{"formula": "LaNdIn2O2", "sg": "Imma", "xc": "r2SCAN meta-GGA", "formation energy [eV per atom]": -2.26}